Relaxed structures from a DFT study of C on O's site next to W on In's site in In2O3 (Ia-3)

They can include metastable forms and reference structures, such as a clean host or a free molecule. Learned potentials proposed many of the starting structures, and made any amorphous part.

A periodic cell (CIn63O95W, charge +3), relaxed in HSE06:
160
Lattice="-10.1395 0 10.1395 -10.1395 0 -10.1395 0 -10.1395 -10.1395" pbc="T T T"
O -8.938 -9.039 -16.754
O -11.704 -8.937 -16.315
In -10.144 -7.609 -15.554
In -7.585 -9.806 -15.23
O -13.657 -8.949 -14.109
O -11.252 -6.655 -13.953
O -9.041 -8.561 -13.945
O -6.272 -9.035 -13.648
In -12.766 -7.596 -12.744
In -7.548 -7.604 -12.708
In -10.479 -5.044 -12.706
O -11.291 -9.01 -11.551
O -14.067 -8.58 -11.36
O -6.208 -6.63 -11.352
O -9.008 -6.21 -11.429
O -3.967 -8.577 -11.341
O -11.269 -3.602 -11.326
O -8.715 -8.808 -11.197
O -11.597 -6.433 -11.221
W -10.203 -7.663 -10.68
In -12.811 -9.881 -10.161
In -7.496 -5.333 -10.161
In -2.539 -9.802 -10.139
In -12.7 -4.699 -10.116
In -15.205 -7.584 -9.807
In -5.081 -7.626 -9.81
In -10.152 -2.553 -9.798
O -13.623 -6.254 -9.064
O -16.726 -8.956 -9.024
O -6.692 -8.934 -9.047
O -3.566 -6.254 -9.024
O -8.614 -4.021 -8.99
O -11.702 -1.201 -9.03
O -1.129 -8.576 -8.929
C -10.634 -8.111 -8.893
O -9.594 -7.045 -8.892
O -14.107 -3.497 -8.937
O -13.922 -8.996 -8.595
O -3.901 -9.024 -8.583
O -16.392 -6.191 -8.581
O -6.374 -6.21 -8.586
O -11.35 -3.941 -8.568
O -8.944 -1.168 -8.57
In -15.533 -10.134 -7.609
In -10.417 -10.106 -7.587
In -17.738 -7.605 -7.605
In -2.552 -7.608 -7.604
In -12.616 -7.548 -7.614
In -14.868 -5.069 -7.601
In -4.734 -5.058 -7.612
In -12.69 -2.52 -7.6
In -7.591 -2.54 -7.6
In -10.479 -0.008 -7.604
In -7.556 -7.657 -7.53
In -9.861 -4.989 -7.507
O -6.266 -3.966 -6.652
O -8.893 -9.025 -6.571
O -1.206 -6.18 -6.62
O -11.329 -6.141 -6.572
O -16.409 -3.97 -6.637
O -14.012 -1.114 -6.638
O -16.31 -8.576 -6.272
O -6.144 -8.607 -6.265
O -14.074 -6.638 -6.292
O -3.972 -6.62 -6.274
O -8.578 -6.254 -6.278
O -11.253 -1.567 -6.256
O -11.686 -8.927 -6.2
O -18.723 -6.283 -6.173
O -13.646 -3.875 -6.182
O -3.506 -3.855 -6.197
O -9.008 -3.48 -6.244
O -6.616 -1.2 -6.194
In -10.136 -7.605 -5.378
In -15.212 -2.545 -5.421
In -5.061 -2.528 -5.419
In -2.544 -5.391 -5.097
In -17.743 -4.737 -5.083
In -7.599 -4.723 -5.073
In -12.681 -0.345 -5.09
In -7.591 -9.828 -5.034
In -12.684 -5.4 -5.047
In -15.18 -7.616 -4.751
In -5.091 -7.589 -4.742
In -10.147 -2.536 -4.72
O -13.638 -8.944 -3.956
O -16.775 -6.27 -3.956
O -6.658 -6.269 -3.971
O -1.558 -3.882 -3.965
O -8.564 -1.199 -3.976
O -9.027 -8.584 -3.852
O -11.248 -6.625 -3.852
O -11.695 -3.864 -3.949
O -16.33 -3.507 -3.883
O -6.181 -3.502 -3.884
O -14.091 -1.572 -3.889
O -3.952 -1.563 -3.884
O -6.268 -9.013 -3.507
O -14.016 -6.195 -3.517
O -3.885 -6.16 -3.524
O -19.061 -4.01 -3.472
O -8.941 -3.944 -3.497
O -11.356 -1.077 -3.482
In -15.526 -5.053 -2.577
In -12.682 -2.559 -2.553
In -9.776 -0.059 -2.597
In -14.901 -0.029 -2.583
In -12.667 -7.603 -2.525
In -7.618 -7.609 -2.52
In -10.473 -5.067 -2.514
In -5.434 -5.06 -2.538
In -17.745 -2.525 -2.55
In -7.588 -2.532 -2.541
In -2.55 -2.544 -2.547
In -4.717 -0.007 -2.54
O -11.341 -9.025 -1.553
O -14.011 -3.964 -1.568
O -3.864 -3.983 -1.565
O -16.415 -1.113 -1.571
O -6.287 -1.082 -1.556
O -8.941 -6.189 -1.549
O -6.174 -6.635 -1.208
O -11.248 -3.475 -1.189
O -19.177 -1.603 -1.186
O -9.021 -1.487 -1.195
O -13.676 -1.221 -1.157
O -8.579 -8.961 -1.094
O -11.708 -6.255 -1.094
O -16.752 -3.851 -1.142
O -6.636 -3.861 -1.115
O -3.507 -1.213 -1.118
In -10.144 -7.607 -0.327
In -15.211 -2.538 -0.349
In -5.074 -2.531 -0.341
In -7.606 -5.411 0.005
In -12.675 -4.72 0.007
In -17.745 -0.352 0.005
In -7.61 -0.367 0.035
In -10.136 -2.52 0.346
O -8.582 -3.875 1.112
O -11.682 -1.06 1.109
O -9.022 -6.641 1.21
O -14.086 -3.484 1.191
O -16.326 -1.577 1.189
O -6.184 -1.566 1.202
O -11.337 -3.907 1.571
O -8.937 -1.142 1.577
In -9.804 -5.069 2.535
In -7.602 -2.557 2.545
In -12.666 -2.504 2.538
In -5.407 -0.026 2.534
O -14 -1.091 3.489
O -9.029 -3.519 3.891
O -11.236 -1.54 3.86
O -6.635 -1.208 3.961
In -12.66 -0.328 5.065
In -10.142 -2.53 5.401
O -8.588 -1.215 6.195
O -11.336 -1.134 6.642
In -9.81 -0.008 7.624

A periodic cell (CIn63O95W, charge +1), relaxed in HSE06:
160
Lattice="-10.1395 0 10.1395 -10.1395 0 -10.1395 0 -10.1395 -10.1395" pbc="T T T"
O -8.946 -9.029 -16.755
O -11.702 -8.941 -16.314
In -10.141 -7.605 -15.544
In -7.593 -9.797 -15.206
O -13.655 -8.952 -14.122
O -9.018 -8.574 -13.978
O -11.251 -6.615 -13.976
O -6.294 -9.01 -13.609
In -4.736 -10.137 -12.664
In -12.68 -7.633 -12.737
In -7.614 -7.551 -12.703
In -10.426 -5.057 -12.702
O -11.269 -8.941 -11.801
O -8.93 -6.173 -11.735
O -14.054 -8.554 -11.352
O -6.183 -6.641 -11.353
O -3.951 -8.579 -11.329
O -11.257 -3.597 -11.331
O -8.783 -8.814 -11.051
O -11.509 -6.417 -11.063
W -10.218 -7.674 -10.382
In -7.588 -5.395 -10.186
In -12.676 -9.787 -10.148
In -2.537 -9.801 -10.139
In -12.676 -4.728 -10.107
In -15.213 -7.606 -9.8
In -5.07 -7.606 -9.805
In -10.14 -2.547 -9.802
O -9.084 -6.682 -9.137
O -16.782 -8.947 -9.021
O -6.655 -8.944 -9.049
C -11.094 -8.48 -9.013
O -13.658 -6.25 -9.047
O -3.523 -6.263 -9.02
O -8.583 -3.92 -9.013
O -11.701 -1.203 -9.038
O -1.122 -8.578 -8.937
O -14.097 -3.495 -8.939
O -14.025 -9.02 -8.586
O -3.886 -9.023 -8.573
O -16.407 -6.189 -8.572
O -6.306 -6.192 -8.591
O -11.336 -3.948 -8.571
O -8.947 -1.133 -8.574
In -10.475 -10.132 -7.597
In -17.747 -7.606 -7.599
In -12.654 -7.604 -7.61
In -7.595 -7.623 -7.613
In -2.542 -7.606 -7.599
In -14.866 -5.074 -7.604
In -4.739 -5.07 -7.612
In -9.808 -5.043 -7.591
In -12.679 -2.529 -7.606
In -7.599 -2.537 -7.606
In -10.479 -0.002 -7.605
O -8.921 -9.015 -6.626
O -11.317 -6.164 -6.623
O -1.199 -6.188 -6.616
O -16.402 -3.958 -6.641
O -6.265 -3.957 -6.639
O -14.013 -1.116 -6.642
O -16.323 -8.575 -6.253
O -6.173 -8.577 -6.279
O -14.076 -6.645 -6.28
O -3.961 -6.624 -6.261
O -8.567 -6.256 -6.264
O -9.019 -3.5 -6.259
O -11.252 -1.567 -6.271
O -18.721 -6.271 -6.173
O -13.642 -3.877 -6.187
O -3.508 -3.868 -6.187
O -6.634 -1.196 -6.184
O -11.703 -8.935 -6.128
In -10.138 -7.605 -5.409
In -15.206 -2.536 -5.419
In -5.067 -2.531 -5.413
In -7.597 -9.794 -5.068
In -12.669 -5.411 -5.07
In -2.538 -5.396 -5.075
In -17.737 -4.719 -5.084
In -7.601 -4.724 -5.077
In -12.681 -0.352 -5.086
In -15.199 -7.603 -4.73
In -5.079 -7.599 -4.738
In -10.145 -2.543 -4.73
O -16.76 -6.25 -3.975
O -6.64 -6.261 -3.967
O -11.702 -3.874 -3.954
O -1.553 -3.877 -3.954
O -8.577 -1.193 -3.959
O -13.666 -8.948 -3.94
O -9.019 -8.564 -3.873
O -11.248 -6.63 -3.868
O -16.317 -3.497 -3.881
O -6.182 -3.502 -3.872
O -14.095 -1.567 -3.879
O -3.96 -1.57 -3.864
O -6.26 -9.015 -3.506
O -14.009 -6.183 -3.51
O -3.861 -6.185 -3.491
O -19.064 -3.932 -3.523
O -8.94 -3.95 -3.501
O -11.349 -1.117 -3.515
In -15.537 -5.056 -2.552
In -9.817 -0.015 -2.58
In -9.8 -10.137 -2.535
In -12.672 -7.605 -2.535
In -7.609 -7.605 -2.531
In -10.48 -5.07 -2.529
In -5.418 -5.07 -2.533
In -2.539 -2.553 -2.535
In -17.731 -2.518 -2.548
In -12.677 -2.54 -2.54
In -7.602 -2.526 -2.534
In -14.868 -0.001 -2.548
O -11.337 -9.025 -1.564
O -8.943 -6.186 -1.559
O -3.857 -3.989 -1.552
O -14.009 -3.947 -1.564
O -16.401 -1.104 -1.564
O -6.294 -1.084 -1.546
O -6.183 -6.637 -1.199
O -11.244 -3.495 -1.198
O -19.172 -1.585 -1.196
O -9.033 -1.494 -1.199
O -8.579 -8.953 -1.113
O -11.708 -6.262 -1.108
O -16.762 -3.861 -1.129
O -6.633 -3.864 -1.116
O -13.635 -1.173 -1.13
O -3.511 -1.212 -1.114
In -10.143 -7.606 -0.338
In -15.201 -2.523 -0.344
In -5.074 -2.533 -0.336
In -7.607 -5.414 0.003
In -12.674 -4.725 0.004
In -7.637 -0.35 0.038
In -17.75 -0.346 0.003
In -10.148 -2.531 0.346
O -8.58 -3.877 1.102
O -11.724 -1.2 1.096
O -9.03 -6.64 1.203
O -14.101 -3.504 1.193
O -16.328 -1.569 1.192
O -6.189 -1.565 1.2
O -11.341 -3.957 1.57
O -8.949 -1.145 1.583
In -9.803 -5.074 2.534
In -12.68 -2.527 2.533
In -7.604 -2.547 2.537
In -15.552 0.001 2.535
In -5.413 -0.008 2.533
O -14.014 -1.108 3.509
O -9.028 -3.51 3.868
O -11.252 -1.555 3.869
O -6.634 -1.197 3.956
In -12.677 -0.341 5.084
In -10.135 -2.521 5.401
O -8.575 -1.182 6.186
O -11.336 -1.131 6.649

A periodic cell (CIn63O95W, charge +3), relaxed in DD-r2SCAN (23.2% exact exchange):
160
Lattice="-10.079 0 10.079 -10.079 0 -10.079 0 -10.079 -10.079" pbc="T T T"
O -8.882 -8.986 -16.655
O -11.634 -8.88 -16.215
In -10.082 -7.562 -15.461
In -7.539 -9.746 -15.139
O -13.574 -8.891 -14.025
O -8.989 -8.506 -13.861
O -11.18 -6.615 -13.868
O -6.235 -8.982 -13.566
In -12.688 -7.547 -12.666
In -7.503 -7.556 -12.632
In -10.415 -5.012 -12.631
O -11.223 -8.952 -11.481
O -8.95 -6.169 -11.375
O -13.982 -8.528 -11.29
O -3.946 -8.524 -11.275
O -6.168 -6.588 -11.284
O -11.195 -3.574 -11.261
O -8.652 -8.759 -11.131
O -11.533 -6.383 -11.15
W -10.137 -7.612 -10.615
In -12.732 -9.821 -10.098
In -2.523 -9.743 -10.078
In -7.453 -5.301 -10.097
In -12.62 -4.675 -10.059
In -5.049 -7.578 -9.75
In -15.113 -7.538 -9.747
In -10.09 -2.537 -9.741
O -16.624 -8.899 -8.973
O -6.651 -8.874 -8.995
O -13.539 -6.221 -9.008
O -3.541 -6.216 -8.974
O -11.632 -1.196 -8.979
O -1.118 -8.524 -8.874
O -8.562 -3.989 -8.94
O -14.023 -3.477 -8.884
C -10.552 -8.05 -8.837
O -9.504 -6.982 -8.833
O -3.874 -8.97 -8.531
O -13.834 -8.944 -8.538
O -6.334 -6.167 -8.531
O -16.295 -6.149 -8.529
O -11.284 -3.923 -8.518
O -8.889 -1.156 -8.519
In -15.438 -10.072 -7.563
In -17.631 -7.559 -7.56
In -2.535 -7.561 -7.56
In -12.548 -7.503 -7.558
In -14.778 -5.036 -7.556
In -4.707 -5.028 -7.567
In -12.612 -2.505 -7.556
In -7.546 -2.524 -7.555
In -10.415 -0.006 -7.559
In -10.352 -10.054 -7.53
In -7.517 -7.608 -7.49
In -9.801 -4.964 -7.467
O -1.199 -6.139 -6.582
O -16.31 -3.946 -6.599
O -6.231 -3.944 -6.612
O -13.926 -1.104 -6.6
O -8.84 -8.973 -6.531
O -11.265 -6.105 -6.534
O -13.996 -6.595 -6.251
O -11.617 -8.874 -6.163
O -6.108 -8.552 -6.23
O -16.209 -8.523 -6.236
O -3.95 -6.581 -6.238
O -8.528 -6.217 -6.234
O -3.484 -3.83 -6.157
O -8.958 -3.458 -6.21
O -11.183 -1.556 -6.221
O -6.577 -1.193 -6.154
O -18.609 -6.245 -6.133
O -13.562 -3.848 -6.143
In -15.119 -2.527 -5.389
In -5.031 -2.513 -5.386
In -10.074 -7.557 -5.344
In -2.528 -5.358 -5.066
In -17.634 -4.707 -5.054
In -12.606 -0.341 -5.06
In -7.543 -9.766 -5.004
In -12.608 -5.365 -5.015
In -7.555 -4.694 -5.042
In -15.091 -7.568 -4.719
In -5.06 -7.542 -4.714
In -10.086 -2.519 -4.693
O -8.513 -1.192 -3.955
O -13.555 -8.888 -3.935
O -16.673 -6.232 -3.934
O -6.619 -6.232 -3.949
O -1.547 -3.856 -3.943
O -11.625 -3.837 -3.928
O -16.227 -3.483 -3.858
O -6.142 -3.479 -3.859
O -14.009 -1.561 -3.864
O -3.93 -1.555 -3.858
O -8.974 -8.531 -3.827
O -11.178 -6.584 -3.827
O -6.23 -8.959 -3.484
O -13.929 -6.154 -3.492
O -3.86 -6.118 -3.503
O -18.942 -3.986 -3.451
O -8.886 -3.921 -3.475
O -11.291 -1.064 -3.46
In -15.433 -5.021 -2.559
In -9.717 -0.055 -2.581
In -14.81 -0.025 -2.566
In -12.591 -7.557 -2.508
In -7.571 -7.562 -2.504
In -10.409 -5.034 -2.498
In -5.401 -5.028 -2.524
In -17.635 -2.507 -2.535
In -12.606 -2.542 -2.538
In -7.543 -2.515 -2.525
In -2.532 -2.527 -2.53
In -4.688 -0.006 -2.525
O -3.838 -3.961 -1.556
O -13.925 -3.941 -1.557
O -16.316 -1.101 -1.56
O -11.275 -8.973 -1.544
O -8.884 -6.147 -1.54
O -6.251 -1.071 -1.548
O -6.131 -6.594 -1.202
O -11.178 -3.451 -1.183
O -19.062 -1.591 -1.181
O -8.97 -1.479 -1.189
O -8.526 -8.903 -1.084
O -11.636 -6.218 -1.084
O -16.654 -3.825 -1.132
O -6.596 -3.834 -1.105
O -13.59 -1.215 -1.146
O -3.485 -1.206 -1.108
In -10.082 -7.56 -0.324
In -15.12 -2.521 -0.345
In -5.043 -2.515 -0.338
In -7.559 -5.376 0.005
In -12.598 -4.691 0.008
In -7.564 -0.359 0.031
In -17.638 -0.347 0.007
In -10.073 -2.503 0.343
O -8.529 -3.848 1.102
O -11.607 -1.052 1.105
O -8.969 -6.599 1.205
O -14.004 -3.461 1.187
O -16.224 -1.566 1.185
O -6.144 -1.554 1.195
O -11.269 -3.885 1.562
O -8.879 -1.128 1.568
In -9.745 -5.037 2.52
In -12.59 -2.49 2.524
In -7.554 -2.539 2.528
In -5.375 -0.022 2.518
O -13.913 -1.081 3.469
O -11.166 -1.535 3.839
O -8.975 -3.496 3.864
O -6.596 -1.201 3.939
In -12.585 -0.327 5.037
In -10.078 -2.516 5.371
O -8.534 -1.207 6.155
O -11.269 -1.123 6.603
In -9.75 -0.007 7.579

A periodic cell (CIn63O95W, charge +1), relaxed in DD-r2SCAN (23.2% exact exchange):
160
Lattice="-10.079 0 10.079 -10.079 0 -10.079 0 -10.079 -10.079" pbc="T T T"
O -8.89 -8.978 -16.655
O -11.632 -8.885 -16.213
In -10.079 -7.559 -15.449
In -7.548 -9.739 -15.115
O -13.572 -8.894 -14.038
O -8.967 -8.522 -13.893
O -11.181 -6.577 -13.892
O -6.258 -8.96 -13.527
In -12.606 -7.58 -12.656
In -4.708 -10.078 -12.587
In -7.569 -7.512 -12.62
In -10.366 -5.026 -12.624
O -11.205 -8.89 -11.727
O -8.875 -6.132 -11.663
O -13.972 -8.503 -11.284
O -3.931 -8.527 -11.263
O -6.142 -6.601 -11.285
O -11.187 -3.569 -11.264
O -8.718 -8.765 -10.994
O -11.452 -6.371 -11.005
W -10.158 -7.627 -10.322
In -12.601 -9.732 -10.091
In -2.522 -9.743 -10.078
In -7.54 -5.359 -10.123
In -12.6 -4.702 -10.049
In -15.121 -7.561 -9.741
In -5.038 -7.559 -9.746
In -10.079 -2.531 -9.744
O -9.022 -6.634 -9.076
O -16.679 -8.891 -8.969
O -6.614 -8.888 -8.998
C -11.019 -8.424 -8.958
O -13.574 -6.219 -8.991
O -3.498 -6.227 -8.968
O -8.531 -3.889 -8.963
O -11.632 -1.198 -8.986
O -1.111 -8.526 -8.882
O -14.015 -3.476 -8.884
O -13.934 -8.971 -8.534
O -3.859 -8.971 -8.521
O -16.311 -6.149 -8.52
O -6.266 -6.15 -8.538
O -11.27 -3.93 -8.521
O -8.891 -1.121 -8.522
In -17.64 -7.561 -7.553
In -12.585 -7.56 -7.556
In -7.552 -7.576 -7.571
In -2.525 -7.56 -7.554
In -14.778 -5.044 -7.558
In -9.749 -5.018 -7.551
In -4.711 -5.039 -7.566
In -12.602 -2.515 -7.56
In -7.555 -2.522 -7.56
In -10.415 -0.001 -7.56
O -8.868 -8.964 -6.587
O -11.254 -6.127 -6.585
O -1.192 -6.148 -6.577
O -16.306 -3.937 -6.601
O -6.23 -3.936 -6.599
O -13.927 -1.107 -6.603
O -16.222 -8.524 -6.218
O -6.135 -8.523 -6.245
O -13.998 -6.605 -6.24
O -3.939 -6.585 -6.226
O -8.517 -6.222 -6.222
O -8.97 -3.48 -6.225
O -11.182 -1.558 -6.235
O -11.634 -8.882 -6.089
O -18.607 -6.235 -6.132
O -13.56 -3.852 -6.147
O -3.487 -3.843 -6.147
O -6.596 -1.191 -6.144
In -10.076 -7.558 -5.376
In -15.115 -2.52 -5.387
In -5.039 -2.517 -5.379
In -17.631 -4.692 -5.051
In -12.605 -0.348 -5.055
In -7.551 -9.735 -5.038
In -12.594 -5.379 -5.038
In -2.522 -5.364 -5.045
In -7.558 -4.697 -5.047
In -15.111 -7.558 -4.699
In -5.049 -7.553 -4.71
In -10.084 -2.527 -4.703
O -13.584 -8.894 -3.919
O -16.663 -6.217 -3.95
O -6.602 -6.226 -3.946
O -1.545 -3.852 -3.932
O -11.633 -3.849 -3.933
O -16.216 -3.476 -3.856
O -14.014 -1.557 -3.855
O -8.526 -1.189 -3.938
O -8.968 -8.512 -3.848
O -11.178 -6.591 -3.843
O -6.144 -3.481 -3.847
O -3.94 -1.562 -3.837
O -6.225 -8.963 -3.485
O -13.923 -6.144 -3.486
O -3.838 -6.143 -3.471
O -18.948 -3.912 -3.5
O -8.885 -3.93 -3.48
O -11.283 -1.107 -3.492
In -9.755 -0.015 -2.563
In -9.741 -10.076 -2.52
In -12.596 -7.56 -2.519
In -7.563 -7.559 -2.516
In -15.444 -5.027 -2.535
In -10.417 -5.04 -2.514
In -5.386 -5.039 -2.518
In -17.624 -2.501 -2.533
In -12.601 -2.525 -2.526
In -7.558 -2.512 -2.518
In -2.523 -2.537 -2.517
In -14.78 0 -2.533
O -11.271 -8.974 -1.554
O -13.923 -3.926 -1.555
O -16.304 -1.093 -1.555
O -8.887 -6.146 -1.55
O -3.833 -3.968 -1.542
O -6.258 -1.076 -1.537
O -6.142 -6.598 -1.194
O -11.175 -3.473 -1.192
O -19.059 -1.574 -1.192
O -8.982 -1.489 -1.192
O -8.526 -8.896 -1.103
O -11.638 -6.227 -1.099
O -16.661 -3.834 -1.12
O -6.594 -3.84 -1.106
O -13.553 -1.169 -1.122
O -3.49 -1.207 -1.103
In -10.082 -7.561 -0.335
In -15.11 -2.507 -0.342
In -5.044 -2.519 -0.333
In -7.56 -5.382 0.004
In -12.598 -4.697 0.004
In -17.643 -0.343 0.003
In -7.59 -0.346 0.036
In -10.086 -2.517 0.344
O -8.528 -3.852 1.094
O -11.652 -1.191 1.089
O -8.978 -6.601 1.199
O -14.019 -3.481 1.188
O -16.227 -1.559 1.188
O -6.15 -1.555 1.194
O -11.275 -3.934 1.562
O -8.893 -1.134 1.575
In -9.744 -5.043 2.52
In -12.605 -2.513 2.518
In -7.558 -2.532 2.522
In -15.459 0 2.521
In -10.412 0.001 2.535
In -5.38 -0.007 2.517
O -13.929 -1.099 3.489
O -8.976 -3.488 3.845
O -11.184 -1.55 3.846
O -6.594 -1.191 3.935
In -12.603 -0.34 5.056
In -10.074 -2.508 5.371
O -8.524 -1.176 6.145
O -11.271 -1.121 6.611

A periodic cell (CIn63O95W, charge +3), relaxed in r2SCAN:
160
Lattice="-10.1569 0 10.1569 -10.1569 0 -10.1569 0 -10.1569 -10.1569" pbc="T T T"
O -8.952 -9.054 -16.785
O -11.725 -8.951 -16.343
In -10.16 -7.621 -15.581
In -7.597 -9.82 -15.254
O -13.678 -8.963 -14.134
O -9.057 -8.572 -13.97
O -11.269 -6.667 -13.978
O -6.282 -9.048 -13.667
In -12.783 -7.609 -12.763
In -7.564 -7.612 -12.727
In -10.493 -5.053 -12.728
O -11.309 -9.02 -11.577
O -9.019 -6.216 -11.457
O -14.09 -8.592 -11.377
O -3.974 -8.589 -11.36
O -6.215 -6.639 -11.37
O -11.283 -3.602 -11.347
O -8.725 -8.824 -11.212
O -11.618 -6.437 -11.235
W -10.216 -7.671 -10.696
In -12.83 -9.894 -10.177
In -2.543 -9.818 -10.156
In -7.507 -5.341 -10.175
In -12.718 -4.71 -10.137
In -15.23 -7.597 -9.821
In -5.088 -7.637 -9.825
In -10.167 -2.557 -9.816
O -6.704 -8.945 -9.064
O -13.645 -6.266 -9.079
O -16.756 -8.969 -9.041
O -3.566 -6.263 -9.041
O -8.626 -4.021 -9.007
O -14.13 -3.502 -8.953
O -11.722 -1.204 -9.048
O -1.129 -8.589 -8.944
C -10.658 -8.129 -8.904
O -9.594 -7.044 -8.903
O -13.947 -9.011 -8.603
O -3.906 -9.039 -8.596
O -16.42 -6.199 -8.593
O -6.378 -6.217 -8.595
O -11.37 -3.952 -8.584
O -8.958 -1.167 -8.584
In -15.558 -10.15 -7.621
In -10.434 -10.124 -7.595
In -17.767 -7.617 -7.618
In -12.637 -7.561 -7.624
In -2.555 -7.62 -7.617
In -14.891 -5.077 -7.614
In -4.741 -5.065 -7.625
In -12.71 -2.524 -7.615
In -7.603 -2.544 -7.613
In -10.496 -0.007 -7.618
In -7.575 -7.666 -7.548
In -9.875 -5.002 -7.524
O -16.435 -3.976 -6.651
O -6.276 -3.972 -6.662
O -14.035 -1.114 -6.652
O -8.909 -9.04 -6.582
O -11.349 -6.151 -6.583
O -1.207 -6.189 -6.634
O -16.337 -8.588 -6.282
O -6.155 -8.617 -6.276
O -14.099 -6.65 -6.302
O -3.978 -6.632 -6.284
O -8.591 -6.263 -6.284
O -9.024 -3.484 -6.257
O -11.271 -1.571 -6.269
O -11.708 -8.941 -6.207
O -18.752 -6.292 -6.182
O -13.665 -3.88 -6.193
O -3.508 -3.86 -6.206
O -6.629 -1.2 -6.203
In -10.151 -7.616 -5.384
In -15.236 -2.547 -5.433
In -5.069 -2.531 -5.428
In -12.706 -5.408 -5.055
In -2.547 -5.4 -5.104
In -17.771 -4.742 -5.093
In -7.612 -4.73 -5.081
In -12.703 -0.345 -5.1
In -7.601 -9.841 -5.043
In -15.207 -7.627 -4.756
In -5.098 -7.6 -4.749
In -10.164 -2.538 -4.729
O -13.659 -8.957 -3.962
O -16.803 -6.278 -3.963
O -6.671 -6.279 -3.977
O -11.716 -3.869 -3.957
O -1.56 -3.887 -3.972
O -8.578 -1.2 -3.984
O -9.041 -8.596 -3.857
O -11.266 -6.636 -3.857
O -16.355 -3.508 -3.891
O -6.19 -3.504 -3.89
O -14.115 -1.575 -3.896
O -3.958 -1.567 -3.889
O -6.276 -9.026 -3.51
O -14.038 -6.203 -3.519
O -3.89 -6.168 -3.527
O -19.089 -4.014 -3.478
O -8.955 -3.95 -3.501
O -11.378 -1.076 -3.488
In -15.552 -5.059 -2.58
In -12.703 -2.562 -2.558
In -17.772 -2.526 -2.555
In -2.551 -2.548 -2.55
In -9.795 -0.054 -2.601
In -14.923 -0.026 -2.587
In -12.688 -7.615 -2.527
In -7.629 -7.62 -2.523
In -10.49 -5.073 -2.517
In -5.443 -5.067 -2.543
In -7.601 -2.534 -2.545
In -4.724 -0.005 -2.544
O -11.36 -9.041 -1.557
O -8.955 -6.196 -1.553
O -14.033 -3.97 -1.571
O -3.869 -3.99 -1.569
O -16.441 -1.11 -1.573
O -6.298 -1.081 -1.56
O -6.181 -6.646 -1.209
O -11.266 -3.478 -1.191
O -19.208 -1.605 -1.19
O -9.039 -1.49 -1.198
O -13.694 -1.222 -1.159
O -8.591 -8.973 -1.094
O -11.728 -6.265 -1.094
O -16.782 -3.854 -1.144
O -6.649 -3.865 -1.116
O -3.51 -1.214 -1.118
In -10.16 -7.619 -0.327
In -15.235 -2.54 -0.349
In -5.081 -2.534 -0.341
In -7.618 -5.418 0.005
In -12.695 -4.726 0.009
In -17.775 -0.35 0.007
In -7.623 -0.363 0.032
In -10.152 -2.522 0.346
O -8.594 -3.879 1.112
O -11.7 -1.062 1.112
O -9.037 -6.651 1.213
O -14.11 -3.486 1.195
O -16.351 -1.58 1.193
O -6.193 -1.567 1.203
O -11.356 -3.913 1.576
O -8.95 -1.138 1.581
In -9.82 -5.076 2.539
In -7.613 -2.558 2.548
In -12.687 -2.507 2.543
In -5.417 -0.022 2.537
O -14.022 -1.091 3.497
O -9.043 -3.521 3.895
O -11.252 -1.544 3.867
O -6.648 -1.208 3.967
In -12.681 -0.328 5.076
In -10.156 -2.534 5.412
O -8.599 -1.214 6.204
O -11.354 -1.134 6.655
In -9.825 -0.007 7.637
